Simulation summary

crystal; space group; system; measured; method; calculated band gap [eV]
aluminum antimonide (AlSb); No. 119; (100) surface, 8.2-Å-thick slab; bulk AlSb (phase not stated): band gap 1.6 eV (indirect, approximate absorption edge, optical absorption); PW91; 0.0